First-principles data

Within HSE06 ΔSCF on r2SCAN+rVV10 geometries, a C atom (in C12H14Hf; bonded to H, 2 C and Hf; one of 8 alike) of the adsorbed product of the step O-H* + O-Hf(MeCp)2(OMe)* → (O)2Hf(MeCp)2* + MeOH (earlier: Hf(MeCp)2Me(OMe) binds at O-H and loses Me as CH4) on a-SiO2 with OH coverage of 4.1 nm⁻² (adsorption density 0.69 nm⁻²) (remark: not checked against measurements; one small patch, and a learned potential made the glass; the surface is metastable, as it has a lower form; the product may have lower forms) is found to have a core-level C 1s binding-energy shift (relative to C bonded to H, 2 C and Hf in gaseous Hf(MeCp)2Me(OMe), 1.42, 1.42 and 2.50 Å from its heavy neighbours) of 0.43 eV.
Within HSE06, AlB2-type BaGa2 (at the r2SCAN equilibrium geometry) is found to have an areal ballistic conductance for transport normal to the (0001) plane of 0.118 ×10¹⁵ S/m², an areal ballistic conductance for transport normal to the (10-10) plane of 0.326 ×10¹⁵ S/m², an areal ballistic conductance for transport normal to the (11-20) plane of 0.322 ×10¹⁵ S/m² and an areal ballistic conductance for transport normal to the (10-11) plane of 0.281 ×10¹⁵ S/m².
Within r2SCAN+rVV10//rev-vdW-DF2, SiF2I2 adspecies on the Si termination of Mo3Si(110) (remark: the same calculation in rev-vdW-DF2 missed its lab check on binding energies; some starts fell apart, so it may be short-lived) is found to have a ΔG of adsorption at 200 °C and a pressure of 10 Pa, harmonic adsorbate model of -0.34 eV, a ΔG of adsorption at 300 °C and a pressure of 10 Pa, harmonic adsorbate model of -0.08 eV and a ΔG of adsorption at 400 °C and a pressure of 10 Pa, harmonic adsorbate model of 0.17 eV.
a polar o-phase (Pca21) Hf0.5Zr0.5O2 (001) film with 6 layers of metal ions and vacuum on both sides (polar axis c, Hf and Zr in alternate planes, 1×2 cell, with 2 × (OH⁻ added on the positive face and H⁺ added on the negative face), doped with 2 Y for Hf and 1 O vacancy per 53 Å² cell, dopants in the outermost cation layer at the polarization's positive face) was studied in one-shot HSE06 on r2SCAN+rVV10 orbitals and geometries (remark: not checked against measurements; includes a lasting rearrangement of the host; sensitive to the arrangement of H; the k-mesh can miss a band edge), where its ionisation energy of the positively polarised face equals 7.38 eV, its ionization energy of the negative polar surface equals 6.30 eV, its E_ea (positively polarised face) equals 2.41 eV, its electron affinity of the negative polar surface equals 1.32 eV and its calculated band gap (counting any surface states) equals 4.98 eV.
monoclinic (P21/c) ZrO2 with Y on 12.5% of the cation sites and compensating vacancies on 3.12% of the O sites, with the dopants clustered on neighbouring sites (stress-free, Zr28Y4O62 cell) was studied in r2SCAN+rVV10 (remark: not checked against measurements), where its Hill average of the bulk modulus, K_H equals 189 GPa and its Hill shear modulus, G_H equals 83 GPa.
Within LAK on r2SCAN geometries, a Ga atom (neighbours O at 1.83, 1.85 and 1.90 Å; H at 1.57 Å; nearest metal Zn at 3.05 Å; 1.57 Å from the defect) at an O vacancy holding two H (charge +2; as one H on metal and a hydroxyl; the missing O was bonded to 1 In, 1 Ga and 1 Zn; nearest metals Ga at 2.1 Å, Zn at 2.5 Å, In at 2.7 Å, Zn at 3.3 Å and Ga at 3.5 Å) in non-crystalline In–Ga–Zn oxide with [In]:[Ga]:[Zn] = 1:3:6 (remark: such values missed their lab check; a learned potential made the glass) is found to have a ⁷¹Ga quadrupolar coupling constant C_Q of 20.2 MHz and an EFG asymmetry parameter η of 0.86.
NH3 adsorbed on aminated monoclinic HfO2(001), with 3.8 bridging NH2 and 3.8 bridging OH per nm² (coverage 0.95 per nm², intact) was studied in RPA@PBEsol//r2SCAN+rVV10 (remark: not checked against measurements; the surface is metastable, as it has a lower form), where its E_ads (negative for stable adsorption) equals -0.84 eV.
Within ωB97X-V, the transition state of the gas-phase ligand exchange WF6 + AlI3 → WF5I + AlFI2 (singlet path) is found to have an imaginary frequency ν‡ (absolute value) of 78 cm-1 and a net charge of the first reactant fragment from Hirshfeld population analysis of -0.03 e.
Within HSE06 (partly with r2SCAN force constants) + T-matrix and Boltzmann transport, substitutional boron on the silicon site in 4H-silicon carbide (4H structure, h site of the Si sublattice, defect charge -1, 1 × 10^20 defects per cm³, scattering by free carriers omitted, mean over directions) (remark: the same calculation in r2SCAN missed its lab check on dopants that give free carriers; the defect's scattering is probably a little low) is found to have a lattice thermal conductivity at room temperature with defect scattering from force-constant changes only of 420 W m-1 K-1.
Na2In (space group C2221) (at the r2SCAN equilibrium geometry, lattice constants ordered a < c < b) was studied in r2SCAN + SOC (remark: its Fermi surface is small, so slight doping could change this greatly), where its areal ballistic conductance for transport normal to the (111) plane equals 0.0250 ×10¹⁵ S/m².
wurtzite Zn0.67Mg0.33O with Ti on 2.08% of the cation sites and compensating vacancies on 2.08% of the cation sites (stress-free, one quasi-random Zn30Mg16TiO48 cell) was studied in HSE06 (remark: not checked against measurements), where its static dielectric constant in the c-plane, strain-clamped equals 7.25 and its static dielectric constant parallel to c at constant strain, ε_∥^S equals 8.54.
Within r²SCAN, a free-standing wire, 1.31 nm across and running along [111], of Au (gold) (space group Fm-3m) (55 atoms per period) (remark: not checked against measurements) is found to have an excess energy with respect to bulk at 0 K of 0.365 eV/atom and an excess energy normalized by the nominal surface area at 0 K of 1.09 J/m².